Simulation summary

We ran hybrid DFT (HSE06) on ordered Sn0.125Ge0.875 [Pmm2] (remark: doubtful: the step to a band edge, which was taken from another method's bands, may not hold here) and found that its calculated E_LUMO − E_HOMO is 0.000 eV.
When In2GaP2As [Imm2] is calculated with DFT (PBEsol), the unit-cell parameter a is 4.082 Å, the unit-cell edge length b is 4.100 Å and the c-axis lattice parameter is 17.50 Å.
When a neutral Zr-on-Hf antisite defect in ordered Hf0.5Zr0.5N [I41/amd] (32-atom host supercell) is calculated with DFT (PBE), the DOS within ~0.4 eV of EF is 0.321 states/eV per atom.
When Pd3IrCo12 [P-6m2] is calculated with DFT (r2SCAN) (remark: doubtful: it includes the strain energy of another functional's geometry), the mixing energy relative to IrCo3 and PdCo3 in the P-6m2 structure is 16.66 meV per atom.
When ordered SnSe0.5S1.5 [R-3m] is calculated with PET-MAD-S 1.6 (machine-learned potential), the Debye temperature ΘD from the average sound velocity is 271.8 K.
We ran DFT (PBEsol) on Cr replacing Fe in L10 NiFe [P4/mmm] (12.5% Cr doping) (remark: doubtful) and found that its DOS within ~0.4 eV of EF is 0.859 states/eV per atom, its spin polarization near the Fermi level is -33.03 %, its total magnetic moment per cell is 19.72 μB and its maximum spin magnetic moment on a single atom is 2.601 μB.
We ran DFT (r2SCAN) on the ordered Sn0.5Si0.5O2 (010) surface [Cmmm] (d_slab = 6.5 Å) and found that its conduction band minimum below the vacuum level is 5.48 eV.
We ran DFT (PBE) on In replacing Cu in CuZnSe2 [R3m] (on 1 of 7 sublattice sites) and found that its DOS within ~0.4 eV of EF is 0.432 states/eV per atom.
We ran DFT (PBE) on KAu4SnGe [Ima2] and found that its ρ is 10.21 g/cm³, its ⟨dNN⟩ is 2.819 Å, its unit-cell parameter a is 8.203 Å, its unit-cell edge length b is 9.006 Å, its c-axis lattice parameter is 8.966 Å and its average nearest-neighbor distance around Sn (CN = 8) is 2.943 Å.
We ran DFT (PBEsol) on FePtNi6 [P4/mmm] and found that its unit-cell parameter a is 3.550 Å and its c-axis lattice parameter is 7.076 Å.
We ran DFT (PBEsol) on the neutral O vacancy (next to 2 Hf) in Ba3HfTi2O9 [Cmm2] (pure-element reservoirs, 30-atom supercell) and found that its formation enthalpy is 6.69 eV.
We ran DFT (r2SCAN) on the ordered Sc0.8Al0.2N (010) surface [Immm] (d_slab = 4.4 Å) and found that its ⟨dNN⟩ is 2.106 Å, its separation of the film's two opposite outermost atomic planes is 2.636 Å and its closest atom–atom distance is 1.993 Å.
When the (111) surface of AuCu3-type YSn3 [Pm-3m] (10.7 Å film) is calculated with WC (remark: doubtful), the DOS within ~0.2 eV of EF is 0.489 states/eV per atom.
When a 2D sheet of SnSb2Te4 [R-3m] (2 ML) is calculated with DFT (LDA), the conduction band minimum below the vacuum level is 4.59 eV.
When ordered InP0.75As0.25 [I212121] is calculated with DFT (PBE), the unit-cell parameter a is 6.016 Å, the unit-cell edge length b is 6.017 Å, the c-axis lattice parameter is 24.04 Å, the ρ is 4.787 g/cm³, the ⟨dNN⟩ is 2.594 Å and the average nearest-neighbor distance around In (CN = 4) is 2.605 Å.
We ran PET-MAD-S 1.6+D3(BJ) (machine-learned potential) on the ordered Zr0.5Ti0.5O2 (100) surface [I-4m2] (d_slab = 5.9 Å) and found that its γ_surf is 1.08 J/m^2.
We ran DFT (PBEsol) on the (110) surface of OsRhAl2 [Fm-3m] (8.4 Å film) and found that its γ_surf is 2.59 J/m^2.
When GeSi4C [P3m1] is calculated with DFT (PBE), the Debye temperature ΘD from the average sound velocity is 594.1 K.
As measured, SiO2 (amorphous) has an ionisation energy of 9.4 eV. We ran DFT (LDA) on the silicon dioxide (110) surface [C2221] (d_slab = 4.4 Å) and found that its ionization energy is 8.64 eV.
We ran MEAM (force field) on the (111) surface of Al3Co [Pm-3m] (10.8 Å film) and found that its γ_surf is 1.15 J/m^2.
We ran DFT (LDA) on B replacing C (site 6 of 6) in GeSi5C6 [P3m1] (on 1 of 24 sublattice sites) (remark: doubtful: it includes the strain energy of another functional's geometry) and found that its ΔE_sub is 1.62 eV.
We ran DFT (PBEsol) on a neutral Lu vacancy (site 2 of 2) in Lu2O3 [Ia-3] (40-atom cell, O-rich) (remark: doubtful) and found that its formation enthalpy is 4.08 eV.
When the (001) surface of Ruddlesden-Popper Ba2PbO4 [I4/mmm] (6.6 Å film) is calculated with DFT (LDA), the conduction band minimum below the vacuum level is 1.85 eV.
When the Ni2TlS2 (101) surface [I4/mmm] (d_slab = 7.1 Å) is calculated with DFT (PBEsol), the electron work function is 4.83 eV.